- amorphous SiO2 surface with an OH density of 4.1 nm⁻², reaction O-H* + HfCl4 → O-HfCl3* + HCl at a full inhibitor layer of 1,3-diisopropylimidazol-2-ylidene (bound by IiPr + H* → C9H17N2*; 0.7 per nm²), 10 Pa gas pressure, 1.45 nm² cell: transition-state theory on ωB97M-V//r2SCAN+rVV10 (remark: not checked against measurements; one patch of a glass that a learned potential made; the slab has a lower form; with estimated vibrations) Arrhenius activation energy for reaction from the adsorbed state (250 °C) 1.24 eV, log10 of the forward rate constant from the adsorbed state (s⁻¹) at 250 °C 1.2, log10 of the back-reaction rate constant in s⁻¹ at 250 °C 4.4, log10 of the fraction of impinging molecules that react at 250 °C 0.0
- Cu (111), bare, reaction Mo(NtBu)2(NMe2)2 → C12H29MoN4* + H* (by C-H scission; Mo(NtBu)2(NMe2)2 = bis(tert-butylimido)bis(dimethylamido)molybdenum), 10 Pa gas pressure, 1.48 nm² cell: transition-state theory on optB88-vdW//r2SCAN+rVV10 (remark: r2SCAN+rVV10 missed its lab check on sticking probabilities; with estimated vibrations) Arrhenius activation energy for reaction from the adsorbed state (250 °C) 1.02 eV, log10 of the forward rate constant from the adsorbed state (s⁻¹) at 250 °C 3.9, log10 of the back-reaction rate constant in s⁻¹ at 250 °C 7.6, log10 of the fraction of impinging molecules that react at 250 °C -5.6
- W (110), bare, reaction BuCHCH2 → C6H11* + H* (by C-H scission; BuCHCH2 = 1-hexene), 10 Pa gas pressure, 1.13 nm² cell: transition-state theory on r2SCAN+rVV10 (remark: this method missed its lab check on sticking probabilities) Arrhenius activation energy for reaction from the adsorbed state (250 °C) 0.18 eV, lg(A/s⁻¹) for the forward reaction of the adsorbed reactant, T = 250 °C 13.1, log10 of the forward rate constant from the adsorbed state (s⁻¹) at 250 °C 11.4, log10 of the back-reaction rate constant in s⁻¹ at 250 °C 6.9, log10 of the fraction of impinging molecules that react at 250 °C 0.0
- a-Si3N4 slab terminated by NH2 (4.3 nm⁻²) and NH (4.3 nm⁻²), reaction N-H* + Hf(NMe2)4 → N-Hf(NMe2)3* + HNMe2 (Hf(NMe2)4 = tetrakis(dimethylamido)hafnium) at a full inhibitor layer of 2,2,6,6-tetramethyl-3,5-heptanedione (enol) (bound by Hthd + NH2* → C11H19O2* + NH3; 1.7 per nm²), 10 Pa gas pressure, 1.16 nm² cell: transition-state theory on ωB97M-V//r2SCAN+rVV10 (remark: not checked against measurements; from a constrained structure, not a true saddle; its edge-sharing tetrahedra may be unusually reactive; one patch of a glass that a learned potential made; the slab has a lower form; with estimated vibrations) Arrhenius activation energy for reaction from the adsorbed state (250 °C) 5.91 eV, log10 of the forward rate constant from the adsorbed state (s⁻¹) at 250 °C -48.4, log10 of the fraction of impinging molecules that react at 250 °C -60.9
- Cu native-oxide surrogate, Cu2O(100) with 5.6 bridging OH per square nanometer, reaction O-H* + RuCpEt(CO)2 → O-RuEt(CO)2* + CpH (RuCpEt(CO)2 = dicarbonyl(cyclopentadienyl)(ethyl)ruthenium), 10 Pa gas pressure, 1.43 nm² cell: transition-state theory on r2SCAN+rVV10 (remark: this method missed its lab check on sticking probabilities; a higher saddle may lie on the way) Arrhenius activation energy for reaction from the adsorbed state (250 °C) 1.16 eV, lg(A/s⁻¹) for the forward reaction of the adsorbed reactant, T = 250 °C 12.0, log10 of the forward rate constant from the adsorbed state (s⁻¹) at 250 °C 0.7, log10 of the back-reaction rate constant in s⁻¹ at 250 °C 11.3, log10 of the fraction of impinging molecules that react at 250 °C -10.0
- Mo (110), bare, reaction [CH3S]* + MoCl5 → Cl* + [CH3S]MoCl4 at a full inhibitor layer of methanethiol (bound by MeSH → CH3S* + ½ H2; 7.8 per nm²), 10 Pa gas pressure, 1.54 nm² cell: transition-state theory on r2SCAN+rVV10 (remark: not checked against measurements; each molecule is taken to wait as the bound ion; from a constrained structure, not a true saddle; the adsorbed precursor is ionized, so this holds only at about one per cell; with estimated vibrations) Arrhenius activation energy for reaction from the adsorbed state (400 °C) 1.76 eV, lg(A/s⁻¹) for the forward reaction of the adsorbed reactant, T = 400 °C 12.0, log10 of the forward rate constant from the adsorbed state (s⁻¹) at 400 °C -1.2
- Ge(100)-(2×1), with one H on each dimer atom, reaction Ge-H* + BuSH → Ge-SBu* + H2 (BuSH = butanethiol), 1.28 nm² cell, gas at 10 Pa: transition-state theory on r2SCAN+rVV10 (remark: this method missed its lab check on sticking probabilities) Arrhenius activation energy for reaction from the adsorbed state (250 °C) 1.57 eV, lg(A/s⁻¹) for the forward reaction of the adsorbed reactant, T = 250 °C 12.2, log10 of the forward rate constant from the adsorbed state (s⁻¹) at 250 °C -2.9, log10 of the back-reaction rate constant in s⁻¹ at 250 °C -8.2, log10 of the fraction of impinging molecules that react at 250 °C -16.8
- H/O/TiN(111) with a full O layer on the next-layer N sites and an H:O ratio of 1:3, H sitting on O, reaction O-H* + HfI4 → O-HfI3* + HI, 10 Pa gas pressure, 0.93 nm² cell: transition-state theory on rev-vdW-DF2//r2SCAN+rVV10 (remark: this method missed its lab check on sticking probabilities) Arrhenius activation energy for reaction from the adsorbed state (250 °C) 0.52 eV, log10 of the forward rate constant from the adsorbed state (s⁻¹) at 250 °C 7.3, log10 of the back-reaction rate constant in s⁻¹ at 250 °C 7.9, log10 of the fraction of impinging molecules that react at 250 °C -0.3
- Mo native oxide, modeled as a-MoO3 with 4.1 OH/nm², reaction O-H* + Hf(NO3)4 → O-Hf(NO3)3* + HNO3, 10 Pa gas pressure, 1.46 nm² cell: transition-state theory on rev-vdW-DF2//r2SCAN+rVV10 (remark: this method missed its lab check on sticking probabilities; one patch of a glass that a learned potential made) Arrhenius activation energy for reaction from the adsorbed state (250 °C) 0.33 eV, log10 of the forward rate constant from the adsorbed state (s⁻¹) at 250 °C 10.9, log10 of the fraction of impinging molecules that react at 250 °C -0.6
- amorphous Al2O3 surface with an OH density of 7.2 nm⁻², reaction [C6H6N]* + WCl5 → Cl* + [C6H6N]WCl4 at a full inhibitor layer of aniline (bound by aniline + OH* → C6H6N* + H2O; 4.5 per nm²), 10 Pa gas pressure, 1.11 nm² cell: transition-state theory on rev-vdW-DF2//r2SCAN+rVV10 (remark: not checked against measurements; one patch of a glass that a learned potential made; the slab has a lower form; the top may be a constrained point on the way into the layer; with estimated vibrations) Arrhenius activation energy for reaction from the adsorbed state (400 °C) 2.63 eV, log10 of the forward rate constant from the adsorbed state (s⁻¹) at 400 °C -7.9, log10 of the back-reaction rate constant in s⁻¹ at 400 °C -7.7, log10 of the fraction of impinging molecules that react at 400 °C -22.5
- bare Ru(0001), reaction TiCl4 → TiCl3* + Cl*, 1.01 nm² cell, gas at 10 Pa: transition-state theory on rev-vdW-DF2//r2SCAN+rVV10 (remark: this method missed its lab check on sticking probabilities; a higher saddle may lie on the way; other bonds change too) Arrhenius activation energy for reaction from the adsorbed state (250 °C) 0.19 eV, log10 of the forward rate constant from the adsorbed state (s⁻¹) at 250 °C 10.9, log10 of the back-reaction rate constant in s⁻¹ at 250 °C 10.0, log₁₀ of the forward reaction rate per surface site (s⁻¹) at 250 °C, back reaction ignored 4.2
- amorphous Ta2O5 with 4.7 OH per nm², reaction O-H* + HfCl4 → O-HfCl3* + HCl at a full inhibitor layer of acetylacetone (enol) (bound by Hacac + OH* → C5H7O2* + H2O; 3.1 per nm²), 1.27 nm² cell, gas at 10 Pa: transition-state theory on HSE06-D3(BJ)//r2SCAN+rVV10 (remark: not checked against measurements; one patch of a glass that a learned potential made; the slab has a lower form; with estimated vibrations) Arrhenius activation energy for reaction from the adsorbed state (250 °C) 0.72 eV, log10 of the forward rate constant from the adsorbed state (s⁻¹) at 250 °C 6.1, log10 of the back-reaction rate constant in s⁻¹ at 250 °C 4.9, −k_B d ln k_des/d(1/T) of the gaseous product at 250 °C 0.38 eV, lg(k_des/s⁻¹) for gaseous product desorption, T = 250 °C 11.8, log10 of the fraction of impinging molecules that react at 250 °C 0.0